Calculated properties

With DFT-PBE, we obtain for CoPd3Ni2 (Amm2) a magnetization M of 0.7 μ_B/atom.
With DFT-PBEsol, we obtain for CrFeB8 (P2/m) (+2.4% biaxial strain in the (001) plane, other dimensions held) an average distance from each atom to its closest neighbor of 1.782 Å, a shortest center-to-vertex distance in the B coordination polyhedron of 1.709 Å and a d_max from B to its first coordination shell of 2.280 Å.
With rev-vdW-DF2, we obtain for SnGe₇S₂Se₆ (Pm) (+0.8% (001) biaxial strain) an average volume per atom of 24 A^3/atom.
With r2SCAN+D3(BJ), we obtain for a sheet of BN a calculated E_g^dir of 5.433 eV.
Calculations on CsAuF₂ (R3̄m) with mBJ yield an electron effective mass of 0.62 m₀.
With DFT-PBE, we obtain for W₄Ti (R3̄m) a density of electronic states g(E) within roughly 0.2 eV on either side of the Fermi level of 0.449 states/eV per atom.
Experimentally, unstrained LiTaO3 (R3c) has an electronic permittivity of 4.497 (single crystal, in the basal plane, 300 K, polarized infrared reflectivity), a refractive index of 2.175 (single crystal, at 589 nm) and a size of the birefringence of 0.002 (stoichiometric, negative sign). With DFT-PBE, we obtain for ferroelectric LiTaO3 (R3c) (-1.2% biaxial strain in the (0001) plane) a lowest q = 0 optical phonon frequency ν_opt (minus sign if imaginary) of 139.8 cm^-1, an average high-frequency dielectric constant of 5.079, a directionally averaged long-wavelength refractive index of 2.254 and a birefringence Δn (n_e − n_o) of 0.039.
With r2SCAN+D3(BJ), we obtain for ordered MgS₀.₅Se₀.₅ (P3m1) (at p = 4 GPa) an average volume per atom of 23 A^3/atom.
Calculations on ordered AlTe₀.₅Se₀.₅ (R3m) with TPSS yield a hole effective mass (harmonic mean over directions) of 0.361 m₀.
Calculations on NiAgCu (P3m1) with DFT-PBEsol yield a density of electronic states g(E) within roughly 0.2 eV on either side of the Fermi level of 0.628 states/eV per atom, a spin polarization P close to the Fermi level of -18.92 % and a maximum site-projected spin moment of 0.198 μB.
Calculations on Ag₃LiS₂ (Ibam) with DFT (LDA) yield a hole effective mass (harmonic mean over directions) of 0.472 m₀.
With MACE-MPA-0 (machine-learned potential), we obtain for TiPt2NiSi4 (Pm) (remark: without LO-TO splitting) a highest optical phonon frequency at Γ of 340 cm^-1.
With DFT-r2SCAN, we obtain for In₆AlP₃Sb₄ (R3m) (at p = 1 GPa) a calculated E_gap of 0.0 eV.
With PET-OMat-S (machine-learned potential), we obtain for CuPt-ordered In₀.₅Ga₀.₅Sb (+1% (0001) biaxial strain) an energy relative to the unstrained structure of 1.826 meV/atom and a ⟨σ_∥⟩ (tension positive) of 0.837 GPa.
With DFT-PBEsol, we obtain for RbFePBr (Cc) (remark: doubtful) a lattice constant a of 7.327 Å, a unit-cell parameter b of 11.82 Å, a cell parameter along the c axis of 5.240 Å, a density of 3.953 g cm⁻³, an average distance from each atom to its closest neighbor of 2.479 Å and a conventional-cell β of 110.9 degrees.
Calculations on InGaO₃ (R3c) (+3% biaxial strain in (112̄0), no Poisson relaxation) with PW91 (remark: doubtful) yield a hole effective mass (harmonic mean over directions) of 1.601 m₀.
Calculations on CoFeNi2 (P4mm) with MACE-MPA-0 (machine-learned potential) yield a formation energy from the elements of 0.0 eV/atom.
With CHGNet 0.3.0 (machine-learned potential), we obtain for CrFe₃O₆ (R3) a G_Hill of 54.48 GPa, an E_Hill of 144.1 GPa, a second-order elastic constant C11 of 218.1 GPa, a second-order elastic constant C12 of 113.3 GPa, a second-order elastic constant C13 of 94.67 GPa and a second-order elastic constant C33 of 183.4 GPa.
Calculations on WReS3Se (P3m1) with PET-OMat-S (machine-learned potential) (remark: doubtful: it includes the strain energy of another functional's geometry) yield a formation energy from the elements of -0.5 eV/atom.
With DFT-PBEsol, we obtain for Al3Ta3N8 (Pm) (-1.5% biaxial strain in the (001) plane) an energy relative to the unstrained structure of 4.444 meV/atom and a ⟨σ_∥⟩ (tension positive) of -3.575 GPa.
Calculations on NaLi₂Bi₃S₆ (C2/m) (-1.5% (010) biaxial strain) with PBE+D4 yield a calculated E_g^dir of 1.324 eV.
With DFT-r2SCAN, we obtain for MgCdSSe (P3m1) (-2.4% (101̄0) biaxial strain) a lowest q = 0 optical phonon frequency ν_opt (minus sign if imaginary) of 54.64 cm^-1, an average high-frequency dielectric constant of 4.909 and a directionally averaged long-wavelength refractive index of 2.216.
Calculations on ScNbO4 (Cmmm) (-1.5% uniaxial strain along [010]) with PET-OMat-S (machine-learned potential) yield an average volume per atom of 12 A^3/atom.
With DFT-r2SCAN, we obtain for YAlO₃ (R32) an electron effective mass of 0.56 m₀.
Calculations on Sc₃NiSi₃ (C2/m) (-3% (001) biaxial strain) with DFT-PBE yield a density of electronic states g(E) within roughly 0.4 eV on either side of the Fermi level of 0.583 states/eV per atom.
Experimentally, MgS (rocksalt, Fm-3m) has a formation enthalpy of -347.2 kJ/mol (298 K). With DFT (LDA), we obtain for MgS (P6₃mc) a formation energy from the elements of -1.5 eV/atom.
Calculations on a two-dimensional crystal of WMoSeS₂Te (uniaxial strain of +1.6% parallel to the shortest primitive vector) with rSCAN (remark: doubtful) yield an electron affinity of 4.6 eV.
With HSE06@PBE, we obtain for diopside (CaMgSi2O6) (C2/c) (+2% biaxial strain in the (001) plane) a calculated E_g^dir of 7.024 eV.
With HSE06@PBE, we obtain for SnZnS₂ (P6̄m2) a calculated E_gap of 1.2 eV.
Calculations on LuVO₃ (Imma) with DFT-PBEsol yield a formation energy from the elements of -2.9 eV/atom.
Calculations on InGa₂AlO₆ (R3) with MACE-MPA-0 (machine-learned potential) (remark: without LO-TO splitting) yield a highest optical phonon frequency at Γ of 650 cm^-1.
With DFT-PBE, we obtain for cubic K₂SnCl₆ (Fm3̄m) (+2.25% (001) biaxial strain) a calculated E_gap of 2.4 eV.